Computed values

1. TiTa2Al2 (P4/mbm): r2SCAN meta-GGA ε2 at 3 eV excluding the intraband (Drude) term 14, ε2 at 5 eV excluding the intraband (Drude) term 9.1
2. W3MoTe2Se2S4 (P3m1): r²SCAN+rVV10 ε2 at 3 eV excluding the intraband (Drude) term 14, ε2 at 5 eV excluding the intraband (Drude) term 14
3. Y3Mg3CuAgAl (P-6): r2SCAN meta-GGA ε2 at 3 eV excluding the intraband (Drude) term 6.6, ε2 at 5 eV excluding the intraband (Drude) term 6.2
4. Mg5AgAl (C2/c): r2SCAN meta-GGA ε2 at 0.5 eV excluding the intraband (Drude) term 146, ε2 at 0.75 eV excluding the intraband (Drude) term 106, ε2 at 1 eV excluding the intraband (Drude) term 84, ε2 at 1.25 eV excluding the intraband (Drude) term 59, ε2 at 1.5 eV excluding the intraband (Drude) term 40, ε2 at 2 eV excluding the intraband (Drude) term 17
5. YNb2Fe2 (I4/mmm): r2SCAN meta-GGA ε2 at 0.5 eV excluding the intraband (Drude) term 48, ε2 at 0.75 eV excluding the intraband (Drude) term 44, ε2 at 1 eV excluding the intraband (Drude) term 36, ε2 at 1.25 eV excluding the intraband (Drude) term 32, ε2 at 1.5 eV excluding the intraband (Drude) term 29, ε2 at 2 eV excluding the intraband (Drude) term 25
6. Sc3Sb2Te (P63/mmc): r²SCAN+rVV10 ε2 at 3 eV excluding the intraband (Drude) term 12, ε2 at 5 eV excluding the intraband (Drude) term 8.1
7. Y2Rh6BC (Fm-3m): r2SCAN meta-GGA ε2 at 3 eV excluding the intraband (Drude) term 15, ε2 at 5 eV excluding the intraband (Drude) term 14
8. Sc2PtAg (Fm-3m): r2SCAN meta-GGA ε2 at 3 eV excluding the intraband (Drude) term 6.1, ε2 at 5 eV excluding the intraband (Drude) term 9.3
9. TaV4W5 (P4/mmm): r2SCAN meta-GGA ε2 at 0.5 eV excluding the intraband (Drude) term 37, ε2 at 0.75 eV excluding the intraband (Drude) term 25, ε2 at 1 eV excluding the intraband (Drude) term 24, ε2 at 1.25 eV excluding the intraband (Drude) term 24, ε2 at 1.5 eV excluding the intraband (Drude) term 25, ε2 at 2 eV excluding the intraband (Drude) term 23
10. SrZn2Al6 (P4/mmm): r2SCAN meta-GGA ε2 at 0.5 eV excluding the intraband (Drude) term 76, ε2 at 0.75 eV excluding the intraband (Drude) term 56, ε2 at 1 eV excluding the intraband (Drude) term 43, ε2 at 1.25 eV excluding the intraband (Drude) term 36, ε2 at 1.5 eV excluding the intraband (Drude) term 48, ε2 at 2 eV excluding the intraband (Drude) term 42
11. Y3Zn8In (R3m): r2SCAN meta-GGA ε2 at 3 eV excluding the intraband (Drude) term 9.6, ε2 at 5 eV excluding the intraband (Drude) term 7.0
12. ScCoRuIn (F-43m): r2SCAN meta-GGA ε2 at 0.5 eV excluding the intraband (Drude) term 49, ε2 at 0.75 eV excluding the intraband (Drude) term 38, ε2 at 1 eV excluding the intraband (Drude) term 42, ε2 at 1.25 eV excluding the intraband (Drude) term 53, ε2 at 1.5 eV excluding the intraband (Drude) term 29, ε2 at 2 eV excluding the intraband (Drude) term 16
13. HfTa4B6 (Cmmm): r2SCAN meta-GGA ε2 at 3 eV excluding the intraband (Drude) term 13, ε2 at 5 eV excluding the intraband (Drude) term 11
14. Ni3Ge2 (Pnma): r2SCAN meta-GGA ε2 at 3 eV excluding the intraband (Drude) term 9.7, ε2 at 5 eV excluding the intraband (Drude) term 12
15. Zr8C3As2N3 (P-3m1): r2SCAN meta-GGA ε2 at 0.5 eV excluding the intraband (Drude) term 96, ε2 at 0.75 eV excluding the intraband (Drude) term 41, ε2 at 1 eV excluding the intraband (Drude) term 33, ε2 at 1.25 eV excluding the intraband (Drude) term 27, ε2 at 1.5 eV excluding the intraband (Drude) term 30, ε2 at 2 eV excluding the intraband (Drude) term 15
16. La2Ni3AuAs4 (P-4m2): r2SCAN meta-GGA ε2 at 0.5 eV excluding the intraband (Drude) term 51, ε2 at 0.75 eV excluding the intraband (Drude) term 42, ε2 at 1 eV excluding the intraband (Drude) term 27, ε2 at 1.25 eV excluding the intraband (Drude) term 18, ε2 at 1.5 eV excluding the intraband (Drude) term 18, ε2 at 2 eV excluding the intraband (Drude) term 16
17. Mg4PtCu2 (R-3m): r2SCAN meta-GGA ε2 at 0.5 eV excluding the intraband (Drude) term 39, ε2 at 0.75 eV excluding the intraband (Drude) term 42, ε2 at 1 eV excluding the intraband (Drude) term 32, ε2 at 1.25 eV excluding the intraband (Drude) term 28, ε2 at 1.5 eV excluding the intraband (Drude) term 25, ε2 at 2 eV excluding the intraband (Drude) term 19
18. BaLaNiO4 (I4mm): r²SCAN+U ε2 at 3 eV excluding the intraband (Drude) term 1.4, ε2 at 5 eV excluding the intraband (Drude) term 1.2
19. Sc2Pd4GaSn (R-3m): r2SCAN meta-GGA ε2 at 0.5 eV excluding the intraband (Drude) term 61, ε2 at 0.75 eV excluding the intraband (Drude) term 37, ε2 at 1 eV excluding the intraband (Drude) term 27, ε2 at 1.25 eV excluding the intraband (Drude) term 15, ε2 at 1.5 eV excluding the intraband (Drude) term 24, ε2 at 2 eV excluding the intraband (Drude) term 7.7
20. Co3Ru (P-6m2): r2SCAN meta-GGA ε2 at 3 eV excluding the intraband (Drude) term 20, ε2 at 5 eV excluding the intraband (Drude) term 5.6
21. Pr2Ni12P7 (P-6): r2SCAN meta-GGA ε2 at 0.5 eV excluding the intraband (Drude) term 92, ε2 at 0.75 eV excluding the intraband (Drude) term 54, ε2 at 1 eV excluding the intraband (Drude) term 42, ε2 at 1.25 eV excluding the intraband (Drude) term 30, ε2 at 1.5 eV excluding the intraband (Drude) term 20, ε2 at 2 eV excluding the intraband (Drude) term 14
22. MgIr4ZnGa2 (P4/mmm): r2SCAN meta-GGA ε2 at 0.5 eV excluding the intraband (Drude) term 44, ε2 at 0.75 eV excluding the intraband (Drude) term 18, ε2 at 1 eV excluding the intraband (Drude) term 8.7, ε2 at 1.25 eV excluding the intraband (Drude) term 6.4, ε2 at 1.5 eV excluding the intraband (Drude) term 6.4, ε2 at 2 eV excluding the intraband (Drude) term 12
23. Zr6PtSb2 (P-62m): r2SCAN meta-GGA ε2 at 3 eV excluding the intraband (Drude) term 13, ε2 at 5 eV excluding the intraband (Drude) term 9.9
24. La3Rh2Pt7 (R-3m): r2SCAN meta-GGA ε2 at 3 eV excluding the intraband (Drude) term 15, ε2 at 5 eV excluding the intraband (Drude) term 7.9
25. SrAg2 (Imma): r2SCAN meta-GGA ε2 at 0.5 eV excluding the intraband (Drude) term 55, ε2 at 0.75 eV excluding the intraband (Drude) term 31, ε2 at 1 eV excluding the intraband (Drude) term 18, ε2 at 1.25 eV excluding the intraband (Drude) term 18, ε2 at 1.5 eV excluding the intraband (Drude) term 19, ε2 at 2 eV excluding the intraband (Drude) term 14
26. TaAgAu2 (P4/mmm): r2SCAN meta-GGA ε2 at 3 eV excluding the intraband (Drude) term 8.2, ε2 at 5 eV excluding the intraband (Drude) term 8.6
27. SrCu4Ga4 (I4/m): r2SCAN meta-GGA ε2 at 3 eV excluding the intraband (Drude) term 14, ε2 at 5 eV excluding the intraband (Drude) term 5.9
28. MgCuAgGa (F-43m): r2SCAN meta-GGA ε2 at 0.5 eV excluding the intraband (Drude) term 31, ε2 at 0.75 eV excluding the intraband (Drude) term 9.5, ε2 at 1 eV excluding the intraband (Drude) term 2.7, ε2 at 1.25 eV excluding the intraband (Drude) term 1.4, ε2 at 1.5 eV excluding the intraband (Drude) term 2.5, ε2 at 2 eV excluding the intraband (Drude) term 24
29. Zr9Mo4Rh (P63/mmc): r2SCAN meta-GGA ε2 at 3 eV excluding the intraband (Drude) term 19, ε2 at 5 eV excluding the intraband (Drude) term 10
30. MnFe4SiB2 (I4/mcm): r2SCAN meta-GGA ε2 at 0.5 eV excluding the intraband (Drude) term 61, ε2 at 0.75 eV excluding the intraband (Drude) term 45, ε2 at 1 eV excluding the intraband (Drude) term 37, ε2 at 1.25 eV excluding the intraband (Drude) term 29, ε2 at 1.5 eV excluding the intraband (Drude) term 25, ε2 at 2 eV excluding the intraband (Drude) term 21
31. Co2NiAl4 (R-3m): r2SCAN meta-GGA ε2 at 0.5 eV excluding the intraband (Drude) term 30, ε2 at 0.75 eV excluding the intraband (Drude) term 36, ε2 at 1 eV excluding the intraband (Drude) term 35, ε2 at 1.25 eV excluding the intraband (Drude) term 36, ε2 at 1.5 eV excluding the intraband (Drude) term 27, ε2 at 2 eV excluding the intraband (Drude) term 13
32. HfTi3CN3 (Pm-3m): r2SCAN meta-GGA ε2 at 3 eV excluding the intraband (Drude) term 5.1, ε2 at 5 eV excluding the intraband (Drude) term 8.5